The reaction O-H* + InMe3 → O-InMe2* + CH4 (InMe3 = trimethylindium) at a full inhibitor layer of (dimethylamino)trimethylsilane (bound by SiMe3(NMe2) + H* → SiC3H9* + C2H7N; 2.8 per nm²) on amorphous SiO₂ with 4.1 OH/nm² (at a gas pressure of 10 Pa, in a 1.45 nm² simulation cell) was studied in transition-state theory on r²SCAN+rVV10 (remark: not checked against measurements; one patch of a glass that a learned potential made; the slab has a lower form; with estimated vibrations), where its Arrhenius activation energy at 250 °C, relative to the adsorbed state equals 1.09 eV, its log10 of the forward prefactor in s⁻¹ at 250 °C, with the adsorbed state as the initial state equals 9.5, its log10 of the surface reaction rate constant relative to the adsorbed state, k in s⁻¹, T = 250 °C equals -1.1, its base-10 logarithm of the reverse rate coefficient in s⁻¹ at 250 °C equals -4.1 and its log10 of the reaction probability at 250 °C equals -12.6.